compound  space group  theory  remark  energy of mixing from Li2MgSnS4 and Li2MgSnSe4 in the Pc structure [meV/atom]
Li₂MgSnSe₂S₂  Pc  PBE0  doubtful: it includes the strain energy of another functional's geometry  -0.818